Task: estimate the transition-state theory on HSE06-D3(BJ)//r2SCAN+rVV10 result for the reaction H2O(g) → OH* + H* (dissociative adsorption; OH goes to the Ga atom and H to the As atom) at a threefold atom at the trench's edge and the dimer atom that it bears (bare Ga and bare As) on clean GaAs(001)-(2×4)β2 (surface supercell of 2.55 nm²) (remark: r2SCAN+rVV10 missed its lab check on barriers).
Answer: log10 of the rate of crossing the barrier in s⁻¹ (from the gas at 1 Torr, per free site, 400 °C) -0.8, log10 of the rate of crossing the barrier in s⁻¹ (from the gas at 1 Torr, per free site, 550 °C) -0.2, log10 of the rate of crossing the barrier in s⁻¹ (from the gas at 1 Torr, per free site, 700 °C) 0.3, log10 of the rate constant of crossing the barrier in s⁻¹ (from the adsorbed state, 400 °C) 3.8, log10 of the rate constant of crossing the barrier in s⁻¹ (from the adsorbed state, 550 °C) 5.5 and log10 of the rate constant of crossing the barrier in s⁻¹ (from the adsorbed state, 700 °C) 6.6

Task: estimate the r2SCAN on HSE06 geometries result for the N_O–Li_Mg complex in magnesium oxide (charge 0, spin 1, about C2v symmetry, nucleus: O with 6 Mg at 2.09 to 2.14 Å, 2.92 Å from the atom with the most spin, mean of 2 alike).
Answer: quadrupole coupling eQVzz/h of ¹⁷O -1.12 MHz and net spin on the atom (in its Voronoi cell) 0.056 electrons

Q: What does rev-vdW-DF2 give for the reaction Ru(tmm)(CO)* → Ru(CO)* + tmm* on Al/Ru-terminated RuAl(110) (tmm: trimethylenemethane) (remark: this method puts whole depositions too far uphill)?
A: The reaction energy (each species adsorbed separately) is 0.67 eV.

Task: estimate the HSE06 result for a Cr_La center in hexagonal lanthana (net charge -1, spin quantum number 2, approx. C1 local symmetry).
Answer: net spin on all the Cr atoms 3.73 electrons, net spin on all the La atoms 0.05 electrons and net spin on all the O atoms 0.22 electrons

Q: What does DD-r2SCAN give for As on N's site next to Zn on Ga's site in wurtzite GaN (P63mc) (in its lowest form at each charge) (remark: not checked against measurements)?
A: The lowest principal value of the elastic dipole (positive if it expands the crystal) (charge -1, Fermi level at the valence band top) is 21.8 eV, the middle principal value of the elastic dipole (positive if it expands the crystal) (charge -1, Fermi level at the valence band top) is 22.5 eV and the highest principal value of the elastic dipole (positive if it expands the crystal) (charge -1, Fermi level at the valence band top) is 26.3 eV.

Q: What does r2SCAN + T-matrix give for Au on Hf's site in monoclinic HfO2 (P21/c) (charge -3, Au relaxed off the site, like an interstitial beside a vacancy) (remark: not checked against measurements; the defect's scattering is probably a little low; a charged defect's resonance can depend on the cell's size; the host's anharmonic force constants fit less well than usual)?
A: The lowest resonant phonon-scattering frequency (sharp or broad, from the scattering phase shifts) is 1.7 THz.

Task: estimate the r2SCAN-D4/SMD//B3LYP-D4 result for the cleavage by HF in water of the Si-O bond linking Si(C₂H₅)(CH₃)₂ and OSiH₃ in a cluster model of a silylated oxide or low-k film (extra explicit H2O: 3, etchant: 1 mol/L, pathway: direct, no adduct) (remark: this method missed its lab check).
Answer: Gibbs energy barrier at 25 °C (largest rise from the reactants or any minimum reached first) 99.2 kJ/mol and log10 of the Eyring rate per bond in s⁻¹ (25 °C, 1 mol/L of etchant) -4.6

Q: What does HSE06 give for the Mg_Si–As_Si complex in 4H-silicon carbide (4H polytype, charge 0, spin 1/2, on the quasi-cubic site of Si and the quasi-cubic site of Si, about C1 symmetry, nucleus: C with 4 Si at 1.88 to 1.90 Å, 2.87 Å from the atom with the most spin, the higher in isotropic coupling's size of 2 such)?
A: The isotropic ¹³C hyperfine coupling a is 16.9 MHz, the axial ¹³C hyperfine coupling b (A∥ = a + 2b) is 6.50 MHz, the net spin on the atom (in its Voronoi cell) is 0.059 electrons, the net s spin on the atom (in its PAW sphere) is 0.003 electrons and the net p spin on the atom (in its PAW sphere) is 0.035 electrons.